Crystal  Symmetry  System  Functional  Remark  Result  experiment
BaSrO₂  -  (112̄0)-oriented slab, thickness ≈ 8 Å, indexed as {110} in the underlying cubic cell, Pb substituted for the outermost Ba  HSE06@PBE  -  IP 5.16 eV  -
monoclinic magnesium metasilicate  #12  (100) surface, 12.6 Å thick layer  PBE+D4  -  IP 7.70 eV  -
tetragonal LaSi₂NbO₈  #119  (100) surface, 10.3 Å thick layer  DFT (r2SCAN)  -  calculated min. direct gap 2.808 eV  -
cubic Al₃Ag  #221  -  PBE+D3(BJ)  doubtful  D(E) averaged from about 0.4 eV below to about 0.4 eV above E_F 0.398 states/eV per atom  -
monoclinic AuIn₄  #12  (100) surface, 9.1 Å thick layer  AM05  -  D(E) averaged from about 0.2 eV below to about 0.2 eV above E_F 0.305 states/eV per atom  -
tetragonal BST 50/50  #99  Liᵢ⁰ defect, 30-atom simulation cell, with respect to the elemental phases  DFT-PBE  -  defect formation energy 0.85 eV  -
Cs2MnTe2  C2/c  Rb substituting for Cs, 1 in 12  DFT (r2SCAN)  -  total spin magnetic moment of the cell 0.000 μB; maximum site-projected spin moment 4.352 μB  -
delta′-niobium(III) nitride  #194  -  DFT-PBE  doubtful: it includes the strain energy of another functional's geometry  formation energy per atom -1.32 eV atom⁻¹  NbN (phase not stated): formation enthalpy = -59 kcal/mol (298 K)
Al3B2P5  Imm2  (100) surface, 7.2 Å film  DFT-PBEsol  -  IP 5.51 eV  -
trigonal Mo₂SSe₃  #156  -  PBE0@PBE  -  calculated widest band gap in the vicinity of the Fermi level 1.804 eV; calculated electronic gap between occupied and empty levels 1.804 eV  -
KNaLi6Pb2O8  P1  -  DFT-PBEsol  -  direction-averaged optical dielectric constant 3.962; mean long-wavelength refractive index 1.990  -
rhombohedral Bi₂Te₂S  #166  freestanding sheet, 3 ML  HSE06@PBE  -  IP 5.15 eV  -